DFT results

BAs:Ge (F-43m, [Ge] = 1.1×10²¹ cm⁻³, 3.12% of the As sublattice), periodic array of neutral dopants, at the undoped r2SCAN lattice, no spin-orbit coupling
functional: TASK on r²SCAN geometries
remark: not checked against measurements
VBM position above E_F in the charged, jellium-compensated undoped cell with the same hole count: 0.440 eV

AlAs (F-43m) with Mg replacing 1.56% of the Al atoms (3.4×10²⁰ cm⁻³), periodic array of neutral dopants, at the undoped r2SCAN lattice, no spin-orbit coupling
functional: DFT (r2SCAN)
remark: not checked against measurements
rigid-band Fermi energy measured downward from the valence band edge of the dopant-free host at matched hole density: 0.090 eV
Fermi-level density of states N(E_F) for the same number of holes in rigid host bands: 5.6e+21 per eV per cm³

CdTe (F-43m) with As replacing 3.12% of the Te atoms (4.5×10²⁰ cm⁻³), periodic array of neutral dopants, at the undoped r2SCAN+rVV10 lattice, no spin-orbit coupling
functional: DFT (r2SCAN)
remark: not checked against measurements
VBM position above E_F: 0.114 eV
E_CBM − E_F: 1.265 eV

GaSb (F-43m) with Zn replacing 3.12% of the Ga atoms (5.5×10²⁰ cm⁻³), periodic array of neutral dopants, at the undoped r2SCAN+rVV10 lattice, no spin-orbit coupling
functional: DFT (r2SCAN)
remark: not checked against measurements
VBM position above E_F: 0.249 eV
E_CBM − E_F: 0.757 eV

InP:Ca (F-43m, [Ca] = 1.2×10²¹ cm⁻³, 6.25% of the In sublattice), periodic array of neutral dopants, at the undoped r2SCAN+rVV10 lattice, no spin-orbit coupling
functional: TASK on r²SCAN geometries
remark: not checked against measurements
rigid-band Fermi energy measured downward from the valence band edge of the dopant-free host at matched hole density: 0.286 eV
Fermi-level density of states N(E_F) for the same number of holes in rigid host bands: 6.8e+21 per eV per cm³

InAs (F-43m) with Mn on 3.12% of the In sites (5.6×10²⁰ cm⁻³), periodic array of neutral dopants, at the undoped r2SCAN+rVV10 lattice, no spin-orbit coupling
functional: DFT (r2SCAN)
remark: not checked against measurements
VBM position above E_F: 0.121 eV
E_CBM − E_F: 0.294 eV

InSb (F-43m) with Si replacing 6.25% of the Sb atoms (9.0×10²⁰ cm⁻³), periodic array of neutral dopants, at the undoped r2SCAN+rVV10 lattice, no spin-orbit coupling
functional: TASK on r²SCAN geometries
remark: not checked against measurements
rigid-band Fermi energy measured downward from the valence band edge of the dopant-free host at matched hole density: 0.324 eV
Fermi-level density of states N(E_F) for the same number of holes in rigid host bands: 4.6e+21 per eV per cm³

GaAlAs2 (P-4m2) with Cd on 6.25% of the Ga sites (6.8×10²⁰ cm⁻³), ordered alloy, periodic array of neutral dopants, at the undoped r2SCAN lattice, no spin-orbit coupling
functional: LAK on r²SCAN geometries
remark: not checked against measurements
rigid-band Fermi energy measured downward from the valence band edge of the dopant-free host at matched hole density: 0.185 eV
Fermi-level density of states N(E_F) for the same number of holes in rigid host bands: 5.9e+21 per eV per cm³

AlP (F-43m) with Be on 6.25% of the Al sites (1.5×10²¹ cm⁻³), periodic array of neutral dopants, at the undoped r2SCAN lattice, no spin-orbit coupling
functional: LAK on r²SCAN geometries
remark: not checked against measurements
VBM position above E_F: 0.198 eV
E_CBM − E_F: 2.578 eV

BP (F-43m) with Si on 3.12% of the P sites (1.3×10²¹ cm⁻³), periodic array of neutral dopants, at the undoped r2SCAN lattice, no spin-orbit coupling
functional: DFT (r2SCAN)
remark: not checked against measurements
rigid-band Fermi energy measured downward from the valence band edge of the dopant-free host at matched hole density: 0.357 eV
Fermi-level density of states N(E_F) for the same number of holes in rigid host bands: 5.9e+21 per eV per cm³

GaAs:Sn (F-43m, [Sn] = 1.4×10²¹ cm⁻³, 6.25% of the As sublattice), periodic array of neutral dopants, at the undoped r2SCAN lattice, no spin-orbit coupling
functional: DFT (r2SCAN)
remark: not checked against measurements
VBM position above E_F in the charged, jellium-compensated undoped cell with the same hole count: 0.346 eV

InSb (F-43m) with Si replacing 1.56% of the Sb atoms (2.3×10²⁰ cm⁻³), periodic array of neutral dopants, at the undoped r2SCAN+rVV10 lattice, no spin-orbit coupling
functional: LAK on r²SCAN geometries
remark: not checked against measurements
VBM position above E_F in the charged, jellium-compensated undoped cell with the same hole count: 0.126 eV

ZnSe:N (F-43m, [N] = 1.4×10²¹ cm⁻³, 6.25% of the Se sublattice), periodic array of neutral dopants, at the undoped r2SCAN lattice, no spin-orbit coupling
functional: LAK on r²SCAN geometries
remark: not checked against measurements
VBM position above E_F: 0.201 eV
E_CBM − E_F: 2.224 eV

InSb (F-43m) with Mg replacing 6.25% of the In atoms (9.0×10²⁰ cm⁻³), periodic array of neutral dopants, at the undoped r2SCAN+rVV10 lattice, no spin-orbit coupling
functional: LAK on r²SCAN geometries
remark: not checked against measurements
VBM position above E_F: 0.287 eV
E_CBM − E_F: 0.761 eV

Ge (Fd-3m) with V on 3.12% of the Ge sites (1.4×10²¹ cm⁻³), periodic array of neutral dopants, at the undoped r2SCAN lattice, no spin-orbit coupling, conduction band edge taken at L
functional: LAK on r²SCAN geometries
remark: not checked against measurements
rigid-band Fermi energy measured downward from the valence band edge of the dopant-free host at matched hole density: 0.486 eV
Fermi-level density of states N(E_F) for the same number of holes in rigid host bands: 4.9e+21 per eV per cm³

AlP (F-43m) with C replacing 1.56% of the P atoms (3.8×10²⁰ cm⁻³), periodic array of neutral dopants, at the undoped r2SCAN lattice, no spin-orbit coupling
functional: DFT (r2SCAN)
remark: not checked against measurements
VBM position above E_F in the charged, jellium-compensated undoped cell with the same hole count: 0.080 eV

Be-doped Si (Fd-3m, 7.7×10²⁰ cm⁻³, 1.56 at.% substitutional Be), periodic array of neutral dopants, at the undoped r2SCAN lattice, no spin-orbit coupling
functional: HSE06 on r²SCAN geometries
remark: not checked against measurements
rigid-band Fermi energy measured downward from the valence band edge of the dopant-free host at matched hole density: 0.394 eV
Fermi-level density of states N(E_F) for the same number of holes in rigid host bands: 6.3e+21 per eV per cm³